Computed values

When the recoil ejection of AlCl from the surface of (100) surface of aluminum, initially bare, with 3.1 chlorine atoms added per square nanometer (kick along the outward normal to the group fragment of 1 Al and 1 Cl as a whole with ligands that it shared with its neighbours, which has 6 Al-Al and 1 Cl-Al bonds to the surface and whose Al lies 3.98 Å below the highest atom, 1.27 nm² cell at 0 K) is calculated with r2SCAN molecular dynamics (remark: not checked against measurements), the outward kinetic energy left to the fragment of 1 Al and 1 Cl once it has escaped (estimated after a recoil of 4.351 eV) is 0.28 eV and the outward kinetic energy left to the fragment of 1 Al and 1 Cl once it has escaped (estimated after a recoil of 4.931 eV) is 0.90 eV.